Calculated properties

According to revPBE, KAuCl₂ (Amm2) has a mean electron effective mass of 0.34 electron masses.
According to WC, Ga₄AlP₅ (Cm) (remark: doubtful) has a mean electron effective mass of 0.34 electron masses.
At the PBEsol level, t-HfO₂ shows a mean electron effective mass of 0.85 electron masses.
At the revPBE level, RbAu3Se2 (P-3m1) (+3.6% biaxial strain in the (0001) plane, other dimensions held) shows a mean electron effective mass of 0.39 electron masses.